Relaxed structures from a DFT study of acetic acid adsorbed on bare tetragonal SrTiO3(001), TiO2-ended

They can include metastable forms and reference structures, such as a clean host or a free molecule. Learned potentials proposed many of the starting structures, and made any amorphous part.

A slab (C2H4O66Sr16Ti24), relaxed in r2SCAN+rVV10 with the first 40 atoms held:
112
Lattice="11.0046 0 0 0 11.0046 0 0 0 29" pbc="T T F"
O 1.368 1.44 5.019
O 4.113 1.425 5.011
O 6.871 1.44 5.019
O 9.615 1.425 5.011
O 1.376 4.192 5.007
O 4.133 4.176 5
O 6.878 4.192 5.007
O 9.636 4.176 5
O 1.368 6.943 5.019
O 4.113 6.928 5.011
O 6.871 6.943 5.019
O 9.615 6.928 5.011
O 1.376 9.694 5.007
O 4.133 9.679 5
O 6.878 9.694 5.007
O 9.636 9.679 5
Ti 2.747 2.672 5.094
Ti 8.249 2.672 5.094
Ti 5.495 5.42 5.092
Ti 10.997 5.42 5.092
Ti 2.747 8.175 5.094
Ti 8.249 8.175 5.094
Ti 5.495 10.922 5.092
Ti 10.997 10.922 5.092
Sr -0.001 2.709 6.84
Sr 5.502 2.709 6.84
Sr 2.739 5.46 6.839
Sr 8.241 5.46 6.839
Sr -0.001 8.211 6.84
Sr 5.502 8.211 6.84
Sr 2.739 10.963 6.839
Sr 8.241 10.963 6.839
O 5.492 0.015 6.94
O 10.994 0.015 6.94
O 2.755 2.787 6.94
O 8.258 2.787 6.94
O 5.492 5.518 6.94
O 10.994 5.518 6.94
O 2.755 8.29 6.94
O 8.258 8.29 6.94
O 1.494 1.295 8.892
O 6.99 1.297 8.882
O 4.243 1.524 8.892
O 9.734 1.527 8.934
Ti 2.744 2.67 8.889
Ti 8.245 2.673 8.887
O 1.256 4.044 8.891
O 6.756 4.048 8.87
O 4.011 4.282 8.896
O 9.509 4.28 8.904
Ti 5.487 5.429 8.881
Ti 10.982 5.425 8.89
O 1.499 6.786 8.883
O 6.993 6.798 8.881
O 4.24 7.031 8.918
O 9.749 7.03 8.908
Ti 2.733 8.181 8.886
Ti 8.263 8.189 8.889
O 1.264 9.527 8.882
O 6.755 9.545 8.89
O 4.007 9.778 8.917
O 9.498 9.773 8.911
Ti 5.475 10.924 8.892
Ti 10.991 10.924 8.98
O 5.532 0.02 10.848
O 2.771 2.798 10.836
O 8.198 2.815 10.844
O 0.019 5.519 10.848
O 8.239 8.26 10.85
Sr 5.463 2.71 10.907
Sr 10.984 2.711 10.936
Sr 2.722 5.446 10.906
O 5.537 5.504 10.852
Sr 8.239 5.499 10.919
Sr 5.507 8.233 10.911
O 2.722 8.284 10.868
O 0.056 10.966 10.862
Sr 8.236 10.975 10.936
Sr 10.983 8.26 10.971
Sr 2.69 10.973 10.961
O 1.387 1.44 12.7
O 4.14 1.367 12.749
O 9.599 1.394 12.688
Ti 2.666 2.727 12.685
Ti 8.156 2.747 12.677
Ti 5.482 5.424 12.684
Ti 10.927 5.478 12.689
Ti 2.791 8.109 12.692
Ti 8.167 8.236 12.697
O 9.697 9.633 12.746
Ti 5.421 10.985 12.692
O 6.892 1.436 12.79
O 4.199 4.137 12.774
O 9.685 4.126 12.77
O 1.442 4.17 12.785
O 6.934 4.188 12.82
O 1.403 6.935 12.78
O 4.157 6.874 12.773
O 6.898 6.92 12.786
O 9.659 6.875 12.77
O 4.211 9.616 12.761
O 6.954 9.669 12.785
Ti 10.819 0.048 12.928
O 1.553 9.722 12.975
H 1.968 10.207 13.753
O 0.044 0.165 14.854
O 2.223 10.861 15.237
C 1.097 0.188 15.615
C 0.845 0.664 17.018
H 0.512 1.703 16.985
H 0.035 0.085 17.461
H 1.746 0.582 17.619

A slab (C2H4O66Sr16Ti24), relaxed in r2SCAN+rVV10 with the first 40 atoms held:
112
Lattice="11.0046 0 0 0 11.0046 0 0 0 29" pbc="T T F"
O 1.368 1.44 5.019
O 4.113 1.425 5.011
O 6.871 1.44 5.019
O 9.615 1.425 5.011
O 1.376 4.192 5.007
O 4.133 4.176 5
O 6.878 4.192 5.007
O 9.636 4.176 5
O 1.368 6.943 5.019
O 4.113 6.928 5.011
O 6.871 6.943 5.019
O 9.615 6.928 5.011
O 1.376 9.694 5.007
O 4.133 9.679 5
O 6.878 9.694 5.007
O 9.636 9.679 5
Ti 2.747 2.672 5.094
Ti 8.249 2.672 5.094
Ti 5.495 5.42 5.092
Ti 10.997 5.42 5.092
Ti 2.747 8.175 5.094
Ti 8.249 8.175 5.094
Ti 5.495 10.922 5.092
Ti 10.997 10.922 5.092
Sr -0.001 2.709 6.84
Sr 5.502 2.709 6.84
Sr 2.739 5.46 6.839
Sr 8.241 5.46 6.839
Sr -0.001 8.211 6.84
Sr 5.502 8.211 6.84
Sr 2.739 10.963 6.839
Sr 8.241 10.963 6.839
O 5.492 0.015 6.94
O 10.994 0.015 6.94
O 2.755 2.787 6.94
O 8.258 2.787 6.94
O 5.492 5.518 6.94
O 10.994 5.518 6.94
O 2.755 8.29 6.94
O 8.258 8.29 6.94
O 1.479 1.287 8.889
O 6.994 1.294 8.883
O 4.255 1.511 8.873
O 9.74 1.519 8.887
Ti 8.246 2.668 8.892
O 1.26 4.057 8.947
O 6.768 4.052 8.915
O 4.016 4.274 8.914
O 9.513 4.273 8.898
Ti 5.475 5.425 8.889
Ti 10.976 5.425 8.887
O 1.482 6.801 8.883
O 6.989 6.808 8.871
O 4.235 7.025 8.876
O 9.739 7.029 8.865
Ti 2.743 8.175 8.89
Ti 8.254 8.179 8.881
O 1.264 9.549 8.902
O 6.767 9.559 8.929
O 4.015 9.772 8.918
O 9.516 9.773 8.907
Ti 5.466 10.938 8.888
Ti 10.996 10.939 8.888
Ti 2.754 2.668 8.982
O 11.002 0.017 10.849
O 8.277 2.747 10.849
O 5.52 5.576 10.836
O 10.949 5.582 10.844
O 2.758 8.248 10.848
O 5.487 0.06 10.869
O 2.807 2.695 10.863
Sr 10.992 2.717 10.941
Sr 2.714 5.455 10.929
Sr 8.198 5.453 10.904
Sr 5.477 8.203 10.907
O 8.279 8.232 10.852
Sr 10.99 8.247 10.915
Sr 8.248 10.98 10.91
Sr 2.721 0 10.973
Sr 5.445 2.724 10.96
Ti 8.17 2.73 12.694
O 6.903 4.132 12.736
O 1.357 4.156 12.68
O 4.148 4.18 12.686
Ti 5.411 5.482 12.684
Ti 10.903 5.498 12.676
Ti 2.669 8.222 12.689
Ti 8.229 8.17 12.685
Ti 5.544 10.867 12.69
Ti 10.917 10.984 12.697
O 1.43 1.391 12.756
O 6.948 1.378 12.784
O 9.69 1.394 12.79
O 9.656 4.166 12.777
O 1.41 6.888 12.781
O 4.173 6.91 12.798
O 6.928 6.904 12.79
O 9.663 6.917 12.83
O 1.421 9.638 12.771
O 6.924 9.642 12.764
O 9.665 9.65 12.769
O 4.17 9.674 12.755
Ti 2.566 2.799 12.93
O 4.292 1.458 12.99
H 4.713 1.95 13.759
O 2.795 2.934 14.854
O 4.975 2.631 15.235
C 3.85 2.967 15.612
C 3.6 3.456 17.011
H 3.203 4.471 16.971
H 2.836 2.835 17.481
H 4.516 3.434 17.595

A slab (C2H4O66Sr16Ti24), relaxed in r2SCAN+rVV10 with the first 40 atoms held:
112
Lattice="11.0046 0 0 0 11.0046 0 0 0 29" pbc="T T F"
O 1.368 1.44 5.019
O 4.113 1.425 5.011
O 6.871 1.44 5.019
O 9.615 1.425 5.011
O 1.376 4.192 5.007
O 4.133 4.176 5
O 6.878 4.192 5.007
O 9.636 4.176 5
O 1.368 6.943 5.019
O 4.113 6.928 5.011
O 6.871 6.943 5.019
O 9.615 6.928 5.011
O 1.376 9.694 5.007
O 4.133 9.679 5
O 6.878 9.694 5.007
O 9.636 9.679 5
Ti 2.747 2.672 5.094
Ti 8.249 2.672 5.094
Ti 5.495 5.42 5.092
Ti 10.997 5.42 5.092
Ti 2.747 8.175 5.094
Ti 8.249 8.175 5.094
Ti 5.495 10.922 5.092
Ti 10.997 10.922 5.092
Sr -0.001 2.709 6.84
Sr 5.502 2.709 6.84
Sr 2.739 5.46 6.839
Sr 8.241 5.46 6.839
Sr -0.001 8.211 6.84
Sr 5.502 8.211 6.84
Sr 2.739 10.963 6.839
Sr 8.241 10.963 6.839
O 5.492 0.015 6.94
O 10.994 0.015 6.94
O 2.755 2.787 6.94
O 8.258 2.787 6.94
O 5.492 5.518 6.94
O 10.994 5.518 6.94
O 2.755 8.29 6.94
O 8.258 8.29 6.94
O 1.493 1.29 8.895
O 6.997 1.298 8.927
O 4.242 1.529 8.898
O 9.748 1.526 8.889
Ti 2.747 2.676 8.889
Ti 8.254 2.678 8.886
O 1.259 4.047 8.898
O 6.762 4.044 8.895
O 4.007 4.276 8.896
O 9.511 4.28 8.882
Ti 5.479 5.428 8.892
Ti 10.972 5.439 8.88
O 1.493 6.8 8.912
O 6.993 6.79 8.886
O 4.241 7.025 8.9
O 9.75 7.022 8.877
Ti 2.758 8.19 8.887
Ti 8.231 8.192 8.889
O 1.253 9.54 8.896
O 6.771 9.534 8.907
O 3.992 9.769 8.892
O 9.515 9.777 8.906
Ti 10.988 10.927 8.891
Ti 5.468 10.934 8.982
O 0.011 0.011 10.849
O 2.756 2.768 10.847
O 8.311 2.807 10.843
O 5.504 5.497 10.848
O 8.3 8.227 10.839
Sr 5.484 2.731 10.932
Sr 11.001 2.727 10.916
Sr 2.723 5.468 10.91
Sr 8.21 5.512 10.906
O 10.987 5.5 10.852
Sr 10.957 8.245 10.905
O 2.781 8.285 10.868
O 5.458 10.961 10.863
Sr 8.212 10.985 10.934
Sr 5.477 8.273 10.962
Sr 2.765 10.996 10.973
Ti 10.918 0 12.69
O 6.913 1.404 12.69
Ti 2.665 2.764 12.694
Ti 8.253 2.836 12.675
Ti 5.41 5.503 12.694
Ti 10.925 5.517 12.686
O 6.901 6.885 12.749
Ti 2.616 8.209 12.692
Ti 8.162 8.255 12.689
O 6.965 9.625 12.701
O 4.155 1.327 12.751
O 9.652 1.34 12.78
O 1.416 1.383 12.775
O 1.437 4.13 12.775
O 4.203 4.08 12.781
O 6.956 4.124 12.783
O 9.699 4.08 12.809
O 4.128 6.813 12.775
O 9.659 6.828 12.798
O 1.38 6.86 12.771
O 1.457 9.625 12.777
O 9.71 9.597 12.777
Ti 5.557 0.182 12.933
O 4.24 9.465 12.968
H 4.724 9.039 13.738
O 5.681 10.959 14.855
O 5.398 8.774 15.227
C 5.731 9.899 15.607
H 7.257 10.528 16.948
C 6.236 10.146 17.001
H 5.633 10.92 17.476
H 6.208 9.232 17.588

A slab (C2H4O66Sr16Ti24), relaxed in r2SCAN+rVV10 with the first 40 atoms held:
112
Lattice="11.0046 0 0 0 11.0046 0 0 0 29" pbc="T T F"
O 1.368 1.44 5.019
O 4.113 1.425 5.011
O 6.871 1.44 5.019
O 9.615 1.425 5.011
O 1.376 4.192 5.007
O 4.133 4.176 5
O 6.878 4.192 5.007
O 9.636 4.176 5
O 1.368 6.943 5.019
O 4.113 6.928 5.011
O 6.871 6.943 5.019
O 9.615 6.928 5.011
O 1.376 9.694 5.007
O 4.133 9.679 5
O 6.878 9.694 5.007
O 9.636 9.679 5
Ti 2.747 2.672 5.094
Ti 8.249 2.672 5.094
Ti 5.495 5.42 5.092
Ti 10.997 5.42 5.092
Ti 2.747 8.175 5.094
Ti 8.249 8.175 5.094
Ti 5.495 10.922 5.092
Ti 10.997 10.922 5.092
Sr -0.001 2.709 6.84
Sr 5.502 2.709 6.84
Sr 2.739 5.46 6.839
Sr 8.241 5.46 6.839
Sr -0.001 8.211 6.84
Sr 5.502 8.211 6.84
Sr 2.739 10.963 6.839
Sr 8.241 10.963 6.839
O 5.492 0.015 6.94
O 10.994 0.015 6.94
O 2.755 2.787 6.94
O 8.258 2.787 6.94
O 5.492 5.518 6.94
O 10.994 5.518 6.94
O 2.755 8.29 6.94
O 8.258 8.29 6.94
O 1.493 1.295 8.891
O 6.99 1.297 8.882
O 4.243 1.524 8.892
O 9.734 1.527 8.934
Ti 2.744 2.67 8.889
Ti 8.245 2.673 8.886
O 1.256 4.044 8.891
O 6.756 4.048 8.87
O 4.011 4.282 8.896
O 9.509 4.28 8.904
Ti 5.487 5.429 8.881
Ti 10.982 5.425 8.89
O 1.499 6.786 8.883
O 6.993 6.798 8.881
O 4.24 7.031 8.918
O 9.749 7.03 8.908
Ti 2.733 8.181 8.886
Ti 8.263 8.189 8.889
O 1.264 9.527 8.882
O 6.755 9.545 8.89
O 4.007 9.778 8.917
O 9.498 9.773 8.911
Ti 5.475 10.923 8.892
Ti 10.99 10.924 8.98
O 5.532 0.02 10.848
O 2.771 2.798 10.836
O 8.198 2.815 10.844
O 0.019 5.519 10.848
O 8.239 8.26 10.85
Sr 5.463 2.71 10.907
Sr 10.984 2.711 10.936
Sr 2.721 5.446 10.906
O 5.537 5.504 10.852
Sr 8.239 5.499 10.919
Sr 5.507 8.233 10.911
O 2.722 8.284 10.868
O 0.056 10.967 10.862
Sr 8.236 10.975 10.936
Sr 10.983 8.26 10.971
Sr 2.69 10.973 10.961
O 1.387 1.44 12.7
O 4.14 1.367 12.749
O 9.599 1.394 12.689
Ti 2.665 2.727 12.685
Ti 8.156 2.747 12.677
Ti 5.482 5.424 12.684
Ti 10.927 5.478 12.689
Ti 2.791 8.11 12.692
Ti 8.167 8.236 12.697
O 9.696 9.633 12.745
Ti 5.421 10.985 12.692
O 6.892 1.436 12.79
O 4.199 4.137 12.774
O 9.685 4.126 12.77
O 1.442 4.17 12.785
O 6.934 4.188 12.82
O 1.403 6.935 12.78
O 4.157 6.874 12.773
O 6.898 6.92 12.786
O 9.659 6.875 12.77
O 4.211 9.616 12.762
O 6.953 9.668 12.785
Ti 10.819 0.048 12.928
O 1.552 9.722 12.974
H 1.969 10.209 13.75
O 0.043 0.162 14.854
O 2.222 10.86 15.238
C 1.094 0.18 15.617
C 0.837 0.632 17.027
H 0.437 1.647 17.011
H 0.071 11.003 17.477
H 1.749 0.597 17.615

A slab (C2H4O66Sr16Ti24), relaxed in r2SCAN+rVV10 with the first 40 atoms held:
112
Lattice="11.0046 0 0 0 11.0046 0 0 0 29" pbc="T T F"
O 1.368 1.44 5.019
O 4.113 1.425 5.011
O 6.871 1.44 5.019
O 9.615 1.425 5.011
O 1.376 4.192 5.007
O 4.133 4.176 5
O 6.878 4.192 5.007
O 9.636 4.176 5
O 1.368 6.943 5.019
O 4.113 6.928 5.011
O 6.871 6.943 5.019
O 9.615 6.928 5.011
O 1.376 9.694 5.007
O 4.133 9.679 5
O 6.878 9.694 5.007
O 9.636 9.679 5
Ti 2.747 2.672 5.094
Ti 8.249 2.672 5.094
Ti 5.495 5.42 5.092
Ti 10.997 5.42 5.092
Ti 2.747 8.175 5.094
Ti 8.249 8.175 5.094
Ti 5.495 10.922 5.092
Ti 10.997 10.922 5.092
Sr -0.001 2.709 6.84
Sr 5.502 2.709 6.84
Sr 2.739 5.46 6.839
Sr 8.241 5.46 6.839
Sr -0.001 8.211 6.84
Sr 5.502 8.211 6.84
Sr 2.739 10.963 6.839
Sr 8.241 10.963 6.839
O 5.492 0.015 6.94
O 10.994 0.015 6.94
O 2.755 2.787 6.94
O 8.258 2.787 6.94
O 5.492 5.518 6.94
O 10.994 5.518 6.94
O 2.755 8.29 6.94
O 8.258 8.29 6.94
O 1.492 1.297 8.911
O 6.993 1.287 8.885
O 4.24 1.523 8.9
O 9.749 1.52 8.878
Ti 2.758 2.687 8.887
Ti 8.231 2.69 8.889
O 1.252 4.037 8.895
O 6.771 4.031 8.906
O 3.992 4.267 8.893
O 9.514 4.275 8.906
Ti 10.988 5.425 8.891
O 1.493 6.792 8.895
O 6.997 6.8 8.926
O 4.242 7.031 8.898
O 9.748 7.029 8.889
Ti 2.747 8.178 8.889
Ti 8.254 8.18 8.885
O 1.258 9.549 8.898
O 6.761 9.546 8.896
O 4.007 9.778 8.897
O 9.511 9.782 8.883
Ti 5.479 10.931 8.892
Ti 10.972 10.941 8.88
Ti 5.468 5.432 8.982
O 8.297 2.726 10.84
O 0.012 5.513 10.849
O 2.755 8.27 10.847
O 8.309 8.309 10.844
O 5.504 11.001 10.848
Sr 8.21 0.01 10.906
Sr 10.956 2.743 10.905
O 2.778 2.781 10.867
O 5.461 5.46 10.862
Sr 8.211 5.483 10.935
Sr 5.483 8.234 10.932
Sr 11.001 8.229 10.916
Sr 2.722 10.97 10.91
O 10.987 11.002 10.853
Sr 5.476 2.771 10.962
Sr 2.766 5.493 10.975
Ti 5.41 0.001 12.694
Ti 10.924 0.015 12.686
Ti 2.615 2.706 12.692
Ti 8.162 2.754 12.689
O 6.963 4.123 12.705
Ti 10.918 5.502 12.69
O 4.155 6.831 12.748
O 6.913 6.906 12.694
Ti 2.664 8.266 12.694
Ti 8.253 8.339 12.676
O 4.127 1.312 12.775
O 9.658 1.326 12.797
O 1.379 1.357 12.772
O 6.9 1.383 12.752
O 1.455 4.121 12.778
O 9.709 4.095 12.775
O 9.652 6.843 12.78
O 1.416 6.885 12.775
O 1.436 9.631 12.775
O 4.202 9.583 12.78
O 6.955 9.627 12.783
O 9.698 9.583 12.81
Ti 5.557 5.685 12.933
O 4.237 3.966 12.961
H 4.714 3.54 13.737
O 5.663 5.461 14.858
O 5.35 3.282 15.238
C 5.669 4.409 15.622
C 6.102 4.668 17.038
H 7.124 5.051 17.036
H 5.473 5.444 17.474
H 6.045 3.758 17.629

A slab (C2H4O66Sr16Ti24), relaxed in r2SCAN+rVV10 with the first 40 atoms held:
112
Lattice="11.0046 0 0 0 11.0046 0 0 0 29" pbc="T T F"
O 1.368 1.44 5.019
O 4.113 1.425 5.011
O 6.871 1.44 5.019
O 9.615 1.425 5.011
O 1.376 4.192 5.007
O 4.133 4.176 5
O 6.878 4.192 5.007
O 9.636 4.176 5
O 1.368 6.943 5.019
O 4.113 6.928 5.011
O 6.871 6.943 5.019
O 9.615 6.928 5.011
O 1.376 9.694 5.007
O 4.133 9.679 5
O 6.878 9.694 5.007
O 9.636 9.679 5
Ti 2.747 2.672 5.094
Ti 8.249 2.672 5.094
Ti 5.495 5.42 5.092
Ti 10.997 5.42 5.092
Ti 2.747 8.175 5.094
Ti 8.249 8.175 5.094
Ti 5.495 10.922 5.092
Ti 10.997 10.922 5.092
Sr -0.001 2.709 6.84
Sr 5.502 2.709 6.84
Sr 2.739 5.46 6.839
Sr 8.241 5.46 6.839
Sr -0.001 8.211 6.84
Sr 5.502 8.211 6.84
Sr 2.739 10.963 6.839
Sr 8.241 10.963 6.839
O 5.492 0.015 6.94
O 10.994 0.015 6.94
O 2.755 2.787 6.94
O 8.258 2.787 6.94
O 5.492 5.518 6.94
O 10.994 5.518 6.94
O 2.755 8.29 6.94
O 8.258 8.29 6.94
O 1.472 1.297 8.914
O 6.986 1.305 8.887
O 4.243 1.507 8.876
O 9.736 1.508 8.882
Ti 8.249 2.669 8.886
O 1.27 4.059 8.931
O 6.777 4.062 8.917
O 4.024 4.271 8.906
O 9.522 4.265 8.887
Ti 5.477 5.429 8.884
Ti 10.982 5.423 8.883
O 1.471 6.803 8.877
O 6.981 6.816 8.863
O 4.226 7.019 8.878
O 9.731 7.015 8.891
Ti 2.742 8.175 8.883
Ti 8.252 8.183 8.88
O 1.271 9.555 8.883
O 6.775 9.568 8.943
O 4.023 9.762 8.926
O 9.517 9.758 8.884
Ti 5.47 10.946 8.928
Ti 10.989 10.931 8.885
Ti 2.759 2.673 8.977
O 8.3 2.756 10.835
O 5.519 5.587 10.829
O 2.72 8.25 10.836
O 10.973 10.967 10.835
O 5.475 0.081 10.895
O 2.824 2.735 10.871
Sr 10.997 2.707 10.92
Sr 2.715 5.452 10.929
Sr 8.205 5.453 10.896
O 10.983 5.532 10.855
Sr 5.476 8.223 10.903
O 8.27 8.24 10.857
Sr 10.991 8.237 10.907
Sr 2.727 10.987 10.934
Sr 8.235 10.971 10.917
Sr 5.468 2.733 10.96
O 1.415 1.374 12.638
Ti 8.196 2.72 12.672
O 6.896 4.127 12.714
O 4.126 4.248 12.715
Ti 5.42 5.502 12.669
Ti 10.912 5.48 12.685
Ti 2.667 8.205 12.675
Ti 8.251 8.16 12.688
O 4.138 9.682 12.705
Ti 10.928 10.973 12.682
O 7.007 1.349 12.756
O 9.711 1.4 12.778
O 1.354 4.145 12.803
O 9.651 4.165 12.784
O 1.404 6.88 12.769
O 6.934 6.903 12.801
O 9.667 6.909 12.81
O 4.172 6.954 12.775
O 1.415 9.642 12.806
O 6.896 9.624 12.785
O 9.643 9.646 12.78
Ti 5.551 10.837 12.783
Ti 2.562 2.781 12.904
O 4.393 1.611 12.951
C 4.342 1.728 14.366
H 3.734 10.865 14.616
O 3.117 2.216 14.658
H 5.496 3.5 14.685
O 4.565 0.328 14.794
H 6.398 2.004 14.995
C 5.432 2.495 15.084
H 5.14 2.534 16.132

A slab (C2H4O66Sr16Ti24), relaxed in r2SCAN+rVV10 with the first 40 atoms held:
112
Lattice="11.0046 0 0 0 11.0046 0 0 0 29" pbc="T T F"
O 1.368 1.44 5.019
O 4.113 1.425 5.011
O 6.871 1.44 5.019
O 9.615 1.425 5.011
O 1.376 4.192 5.007
O 4.133 4.176 5
O 6.878 4.192 5.007
O 9.636 4.176 5
O 1.368 6.943 5.019
O 4.113 6.928 5.011
O 6.871 6.943 5.019
O 9.615 6.928 5.011
O 1.376 9.694 5.007
O 4.133 9.679 5
O 6.878 9.694 5.007
O 9.636 9.679 5
Ti 2.747 2.672 5.094
Ti 8.249 2.672 5.094
Ti 5.495 5.42 5.092
Ti 10.997 5.42 5.092
Ti 2.747 8.175 5.094
Ti 8.249 8.175 5.094
Ti 5.495 10.922 5.092
Ti 10.997 10.922 5.092
Sr -0.001 2.709 6.84
Sr 5.502 2.709 6.84
Sr 2.739 5.46 6.839
Sr 8.241 5.46 6.839
Sr -0.001 8.211 6.84
Sr 5.502 8.211 6.84
Sr 2.739 10.963 6.839
Sr 8.241 10.963 6.839
O 5.492 0.015 6.94
O 10.994 0.015 6.94
O 2.755 2.787 6.94
O 8.258 2.787 6.94
O 5.492 5.518 6.94
O 10.994 5.518 6.94
O 2.755 8.29 6.94
O 8.258 8.29 6.94
O 7.003 1.296 8.849
O 1.492 1.292 8.862
O 4.243 1.525 8.885
O 9.75 1.528 8.888
Ti 2.742 2.666 8.89
Ti 8.242 2.676 8.887
O 1.259 4.041 8.907
O 6.764 4.044 8.89
O 4.011 4.27 8.93
O 9.514 4.279 8.917
Ti 5.471 5.43 8.89
Ti 10.988 5.431 8.89
O 1.481 6.785 8.855
O 6.995 6.796 8.869
O 4.244 7.015 8.892
O 9.74 7.031 8.905
Ti 2.733 8.172 8.938
Ti 8.242 8.174 8.891
O 1.26 9.552 8.903
O 6.767 9.551 8.892
O 4.023 9.774 8.948
O 9.514 9.779 8.929
Ti 5.484 10.934 8.895
Ti 10.977 10.934 8.89
O 0.025 0.059 10.85
O 5.588 0.094 10.836
O 8.25 2.742 10.848
O 5.552 5.522 10.845
O 2.708 8.199 10.848
O 2.74 2.713 10.858
Sr 5.475 2.743 10.935
Sr 10.974 2.737 10.935
O 0.023 5.536 10.855
Sr 8.218 5.479 10.936
Sr 5.452 8.231 10.921
O 8.218 8.252 10.86
Sr 2.711 10.96 10.943
Sr 8.222 10.984 10.945
Sr 2.717 5.496 10.953
Sr 10.987 8.239 10.951
O 4.183 9.65 12.576
Ti 5.432 0.012 12.678
Ti 10.923 0.004 12.689
Ti 2.671 2.747 12.696
Ti 8.171 2.739 12.695
Ti 5.43 5.497 12.686
Ti 10.915 5.489 12.693
O 4.186 6.862 12.743
Ti 8.172 8.237 12.699
O 1.415 9.633 12.748
O 4.176 1.364 12.831
O 6.937 1.381 12.804
O 9.679 1.379 12.789
O 1.426 4.128 12.775
O 4.18 4.119 12.754
O 6.935 4.125 12.78
O 9.684 4.128 12.765
O 1.416 6.88 12.822
O 6.921 6.88 12.841
O 9.669 6.876 12.785
Ti 2.64 8.225 12.796
O 9.673 9.637 12.753
O 1.433 1.373 12.865
O 6.904 9.611 12.852
H 5.344 9.004 14.577
H 2.598 0.308 14.887
O 3.089 8.578 14.864
O 4.99 9.728 15.135
C 3.672 9.592 15.235
C 2.974 10.781 15.773
H 3.641 0.434 16.325
H 2.118 10.474 16.369

A slab (C2H4O66Sr16Ti24), relaxed in r2SCAN+rVV10 with the first 40 atoms held:
112
Lattice="11.0046 0 0 0 11.0046 0 0 0 29" pbc="T T F"
O 1.368 1.44 5.019
O 4.113 1.425 5.011
O 6.871 1.44 5.019
O 9.615 1.425 5.011
O 1.376 4.192 5.007
O 4.133 4.176 5
O 6.878 4.192 5.007
O 9.636 4.176 5
O 1.368 6.943 5.019
O 4.113 6.928 5.011
O 6.871 6.943 5.019
O 9.615 6.928 5.011
O 1.376 9.694 5.007
O 4.133 9.679 5
O 6.878 9.694 5.007
O 9.636 9.679 5
Ti 2.747 2.672 5.094
Ti 8.249 2.672 5.094
Ti 5.495 5.42 5.092
Ti 10.997 5.42 5.092
Ti 2.747 8.175 5.094
Ti 8.249 8.175 5.094
Ti 5.495 10.922 5.092
Ti 10.997 10.922 5.092
Sr -0.001 2.709 6.84
Sr 5.502 2.709 6.84
Sr 2.739 5.46 6.839
Sr 8.241 5.46 6.839
Sr -0.001 8.211 6.84
Sr 5.502 8.211 6.84
Sr 2.739 10.963 6.839
Sr 8.241 10.963 6.839
O 5.492 0.015 6.94
O 10.994 0.015 6.94
O 2.755 2.787 6.94
O 8.258 2.787 6.94
O 5.492 5.518 6.94
O 10.994 5.518 6.94
O 2.755 8.29 6.94
O 8.258 8.29 6.94
O 1.48 1.287 8.889
O 6.995 1.294 8.883
O 4.255 1.511 8.873
O 9.74 1.519 8.887
Ti 8.246 2.668 8.892
O 1.26 4.057 8.947
O 6.768 4.052 8.915
O 4.016 4.274 8.914
O 9.513 4.273 8.898
Ti 5.474 5.425 8.889
Ti 10.976 5.425 8.887
O 1.483 6.802 8.883
O 6.989 6.808 8.87
O 4.235 7.025 8.876
O 9.739 7.029 8.865
Ti 2.743 8.175 8.89
Ti 8.254 8.179 8.881
O 1.264 9.549 8.902
O 6.767 9.559 8.929
O 4.016 9.772 8.919
O 9.517 9.773 8.907
Ti 5.466 10.938 8.887
Ti 10.996 10.939 8.888
Ti 2.754 2.668 8.982
O 11.002 0.017 10.849
O 8.277 2.747 10.848
O 5.52 5.576 10.836
O 10.949 5.583 10.844
O 2.758 8.248 10.848
O 5.487 0.06 10.869
O 2.807 2.694 10.863
Sr 10.992 2.717 10.941
Sr 2.714 5.456 10.928
Sr 8.198 5.453 10.904
Sr 5.477 8.203 10.907
O 8.279 8.232 10.852
Sr 10.99 8.248 10.915
Sr 8.248 10.98 10.91
Sr 2.72 0 10.973
Sr 5.445 2.724 10.959
Ti 8.17 2.73 12.694
O 6.903 4.132 12.735
O 1.357 4.156 12.678
O 4.148 4.18 12.685
Ti 5.41 5.483 12.684
Ti 10.903 5.498 12.676
Ti 2.669 8.222 12.689
Ti 8.229 8.17 12.685
Ti 5.543 10.867 12.69
Ti 10.917 10.984 12.697
O 1.43 1.391 12.756
O 6.948 1.378 12.784
O 9.691 1.394 12.79
O 9.656 4.166 12.777
O 1.41 6.888 12.781
O 4.173 6.91 12.798
O 6.928 6.904 12.79
O 9.663 6.917 12.83
O 1.421 9.638 12.77
O 6.924 9.642 12.763
O 9.665 9.65 12.768
O 4.169 9.674 12.755
Ti 2.565 2.8 12.929
O 4.292 1.458 12.991
H 4.713 1.951 13.76
O 2.795 2.938 14.853
O 4.975 2.638 15.234
C 3.851 2.981 15.608
H 3.269 4.531 16.94
C 3.606 3.494 16.999
H 2.8 2.925 17.463
H 4.51 3.432 17.597
